Computed values

Cs3SbS3 in R3m / DFT (PBEsol) / electron effective mass: 0.68 electron masses